Computed values

Compound & Space group & Theory & Remark & Result \\
\hline
Ca2La & Cmcm & DFT (r2SCAN) & metallic, and in good metals electrons carry most of the heat & bulk over shear modulus 1.71; longitudinal sound speed 3.45 km/s; transverse sound speed 1.98 km/s; mean sound speed 2.20 km/s; Debye temperature 189 K; minimum lattice thermal conductivity 0.35 W/(m K) \\
GaMnCrNb & F-43m & DFT (r2SCAN) & - & electrons per atom (filled shells, Nb 4d) 4.4; band centre from the Fermi level (filled shells, Nb 4d) -2.53 eV; electrons per atom (filled shells, Cr 3d) 5.1; band centre from the Fermi level (filled shells, Cr 3d) -2.20 eV; electrons per atom (filled shells, Mn 3d) 5.9; band centre from the Fermi level (filled shells, Mn 3d) -1.69 eV \\
InSeO4F & C2/m & r2SCAN shifted to the HSE06 gap & - & onset of direct absorption at 1 per μm 5.47 eV; calculated onset above band gap 0.88 eV; onset of direct absorption at 10 per μm 5.92 eV; direct absorption at 589 nm 0.00 per μm; efficiency of an ideal solar cell 0.5 μm thick by direct absorption 0.0 % \\
PtPd2La6N & P2_1/c & DFT (r2SCAN) & - & energy of formation -0.9 eV/atom \\